- HfZrNb₃MoN₆ in Amm2: HSE (remark: doubtful: it includes the strain energy of another functional's geometry) alloy formation enthalpy from the Amm2 parent compounds Hf₂Nb₃MoN₆ and Zr₂Nb₃MoN₆ 1.632 meV/atom